DFT results

Pd7Ag2(10-11) slab (space group P-31m), d_slab = 10.6 Å
functional: HSE
work function φ: 4.74 eV

CaMg6Zn6(10-11) slab (space group P6/mmm), d_slab = 12.6 Å
functional: GAM
work function φ: 3.68 eV

Nb2WMoC4(11-20) slab (space group P3m1), d_slab = 5.9 Å
functional: r²SCAN
work function φ: 4.02 eV

CoNiSn4(11-20) slab (space group R-3m), d_slab = 4.3 Å
functional: r²SCAN
work function φ: 4.41 eV

BaIrGa2(10-10) slab (space group R-3m), d_slab = 12.3 Å
functional: GGA-PBEsol
work function φ: 3.33 eV

Ag2Al(0 1 0) slab (space group Cm), d_slab = 4.4 Å
functional: GGA-PBEsol
work function φ: 4.43 eV

MgZnIn, (11-20) film, about 9 Å thick, with Tl for the outermost In
functional: vdW-DF3-opt1
work function φ: 4.17 eV

ZrPtGe (space group Pnma), (001) surface, 15.3 Å film
functional: GGA-PBEsol
work function φ: 4.09 eV

SrAuBi2 (space group P4/nmm), (100) surface, 9.5 Å film
functional: GGA-PBEsol
work function φ: 3.48 eV

LaAu6(0 1 0) slab (space group C2/c), d_slab = 7.8 Å
functional: r²SCAN
work function φ: 4.05 eV

Hf2TaS3Te3 (space group Cm), 2D sheet, 2L
functional: rVV10
remark: doubtful
work function φ: 4.76 eV

SrMgPd2Ga (space group I-4m2), (100) surface, 6.3 Å film
functional: mBEEF
work function φ: 3.68 eV